Simulation summary

Q: What does rev-vdW-DF2 give for adsorbed C2H6 on Al/Co-terminated CoAl(110) (remark: this method missed its lab check)?
A: The chemisorption or physisorption energy (negative if bound) is -0.22 eV and the reaction energy of formation from gaseous CH4 and gaseous H2 is 0.49 eV.

Q: What does PBEsol on r2SCAN geometries give for the In_Ti defect in TiSi2 (Fddd) (chemical potentials bounded by the elemental phases or spontaneous vacancy formation, competing compounds not considered) (remark: not checked against measurements)?
A: The In impurity formation energy in the Ti-rich limit, referenced to bulk In is 4.29 eV and the In impurity formation energy in the Si-rich limit, referenced to bulk In is 2.28 eV.

Q: What does r2SCAN+rVV10 give for a C atom (bonded to 3 H and Al; one of 3 alike) of intact adsorbed AlMe3 on hydroxylated α-Al2O3(0001), with 15.3 bridging OH per nm² (coverage 0.73 per nm²)?
A: The bonded C–H distance is 1.10 Å, the bonded C–Al distance is 2.00 Å and the z coordinate relative to the highest non-hydrogen atom of the slab without adsorbate is 2.7 Å.

Q: What does r2SCAN meta-GGA give for an O atom (bonded to 2 In and 2 Zn; 3.25 Å from the defect) at an O vacancy holding two H (charge 0; as two H on metals; the missing O was bonded to 2 In and 2 Zn; nearest metals Zn at 2.1 Å, Zn at 2.2 Å, In at 2.2 Å, In at 2.5 Å and Zn at 3.5 Å) in amorphous In-Ga-Zn oxide (In:Ga:Zn = 1:1:2) (remark: not checked against measurements; a learned potential made the glass; with the core hole its sign may differ)?
A: The O 1s XPS binding energy shift (initial-state approximation) referenced to the mean of all O sites in the defect-free film is 0.38 eV and the O 1s binding energy shift in the initial-state approximation, relative to the same atom without the defect is 0.18 eV.

Task: estimate the r2SCAN+rVV10 result for ZnEt2 adsorbed on bare wurtzite ZnO(10-10) (coverage 0.54 per nm², reacted: split into ZnC2H5 (on O) and C2H5 (on Zn), 1 Zn-C bond opened) (remark: not checked against measurements; other products may be lower).
Answer: ΔE_ads, reactive, from the gas phase (exothermic < 0) -1.87 eV

Task: estimate the r2SCAN+rVV10 result for the reaction Si-H* + SiCl4 → Si-Cl* + SiHCl3 on Si(110), with one H on each top Si atom (1.25 nm² cell).
Answer: d(Si–Cl) of the new bond in the product 2.09 Å

Q: What does ωB97M-V//ωB97X-D3(BJ) give for the gas-phase ion-pair formation e⁻ + ZrH(NHMe)3 → ZrH(NHMe)2⁺ + NHMe⁻ + e⁻ (remark: not checked against measurements)?
A: The reaction threshold energy from thermochemistry at 0 K is 9.60 eV.

Q: What does r2SCAN meta-GGA give for Co2Al9 (P2_1/c) (structure optimized with r2SCAN, axes chosen so that c > b > a)?
A: The average carrier speed at the Fermi level is 5.40 ×10⁵ m/s.